Computed values

Q: What does HSE06 (partly with r²SCAN force constants) + T-matrix and Boltzmann transport give for a Ba dopant on an Al site (BaAl) in AlN (direction-averaged, q = -1, n_def = 1e20 cm⁻³, carrier-phonon scattering not included) (remark: the same calculation in r2SCAN missed its lab check on dopants that give free carriers; the defect's scattering is probably a little low; from a small supercell, whose images affect the defect strongly)?
A: The lattice thermal conductivity at 200 K is 124 W/(m K), the lattice thermal conductivity at 400 K is 84.2 W/(m K) and the lattice thermal conductivity at 600 K is 64.3 W/(m K).

Q: What does HSE06 (partly with r²SCAN force constants) + T-matrix and Boltzmann transport give for a N dopant on a Sb site (NSb) in AlSb (neutral defects at 1e20 cm⁻³) (remark: the same calculation in r2SCAN missed its lab check)?
A: The lattice thermal conductivity at 200 K is 37.5 W/(m K), the lattice thermal conductivity at 400 K is 21.7 W/(m K) and the lattice thermal conductivity at 600 K is 15.6 W/(m K).

Task: estimate the r²SCAN + T-matrix and Boltzmann transport result for a Sb dopant on a Ge site (SbGe) in zinc-blende GeSi (ordered structure, +1 charge state, defect concentration 1×10²⁰ cm⁻³, electron-phonon scattering neglected) (remark: this method missed its lab check on dopants that give free carriers; the real, disordered material conducts heat much less well).
Answer: lattice thermal conductivity at 200 K 106 W/(m K), lattice thermal conductivity at 400 K 59.6 W/(m K) and lattice thermal conductivity at 600 K 42.6 W/(m K)

Task: estimate the r²SCAN + T-matrix and Boltzmann transport result for an Au substitutional (AuSi) in Si (net charge +1 per defect, number density 1 x 10^20/cm^3, scattering by free charge carriers excluded) (remark: this method missed its lab check on dopants that give free carriers; rough, as its electronic state depends on the k-points; rough, as an atom is too loosely held to be harmonic; sensitive to a small gap between the defect's levels).
Answer: lattice thermal conductivity at 200 K 29.4 W/(m K), lattice thermal conductivity at 400 K 24.8 W/(m K) and lattice thermal conductivity at 600 K 20.4 W/(m K)

Q: What does HSE06 (partly with r²SCAN force constants) + T-matrix and Boltzmann transport give for a Se dopant on a C site (SeC) in 4H-SiC (polytype 4H, site C_h, q = +2, N_def = 1E20 cm^-3, carrier scattering excluded, direction-averaged) (remark: the same calculation in r2SCAN missed its lab check on dopants that give free carriers; the defect's scattering is probably a little low)?
A: The lattice thermal conductivity at 200 K is 299 W/(m K), the lattice thermal conductivity at 400 K is 138 W/(m K) and the lattice thermal conductivity at 600 K is 95.0 W/(m K).

Task: estimate the r²SCAN + T-matrix and Boltzmann transport result for interstitial O in zinc-blende AlAs (F-43m) (neutral, 1e20 defects/cm³) (remark: this method missed its lab check; rough, as an atom is too loosely held to be harmonic).
Answer: lattice thermal conductivity at 200 K 62.8 W/(m K), lattice thermal conductivity at 400 K 35.8 W/(m K) and lattice thermal conductivity at 600 K 25.3 W/(m K)

Task: estimate the PBEsol (partly with r²SCAN force constants) + T-matrix and Boltzmann transport result for a Si dopant on an Al site (SiAl) in zinc-blende AlP (F-43m) (net charge +1 per defect, number density 1 x 10^20/cm^3, scattering by free charge carriers excluded) (remark: the same calculation in r2SCAN missed its lab check on dopants that give free carriers; the defect's scattering is probably a little low).
Answer: lattice thermal conductivity at 200 K 122 W/(m K), lattice thermal conductivity at 400 K 51.5 W/(m K) and lattice thermal conductivity at 600 K 32.1 W/(m K)

Task: estimate the PBEsol (partly with r²SCAN force constants) + T-matrix and Boltzmann transport result for C on B's site in BN (F-43m) (neutral, 1 unpaired electron, 1e20 defects/cm³) (remark: the same calculation in r2SCAN missed its lab check; leaves out scattering by the defect's spin or reorientation).
Answer: lattice thermal conductivity at 200 K 1240 W/(m K), lattice thermal conductivity at 400 K 471 W/(m K) and lattice thermal conductivity at 600 K 348 W/(m K)